V_N near the Al2O3/Al0.25Ga0.75N(0001) interface, Al0.25Ga0.75N side of interface 2, the N-face (000-1) of Al0.25Ga0.75N facing Al2O3, 6.1 Å in, 1 Al and 3 Ga neighbours by HISS (remark: one site in one model; shallow levels aren't counted) → stable charge state at the VBM of Al0.25Ga0.75N 3 e, charge state with the lowest formation energy for EF at the CBM of Al0.25Ga0.75N -1 e
Si2=N• dangling bond near the Si3N4/polar Al0.25Ga0.75N interfaces, 3.3 Å into the amorphous Si3N4 from interface 1, the metal face, (0001), of Al0.25Ga0.75N against Si3N4 by DFT-HSE06 (remark: one site in one model; shallow levels aren't counted; the defect moves or rebonds away from this site) → stable charge state at the VBM of Al0.25Ga0.75N 1 e, charge state with the lowest formation energy for EF at the CBM of Al0.25Ga0.75N -1 e
H_i at the SiO2/Al0.25Ga0.75N interface for both polarities of Al0.25Ga0.75N, 4.8 Å into the Al0.25Ga0.75N from interface 2, the N face, (000-1), of Al0.25Ga0.75N against SiO2, bonded to 1 N at charge +1, bonded to 2 Al + 1 Ga at charge -1 by HISS (remark: one site in one model; shallow levels aren't counted) → stable charge state at the VBM of Al0.25Ga0.75N 1 e, charge state with the lowest formation energy for EF at the CBM of Al0.25Ga0.75N -1 e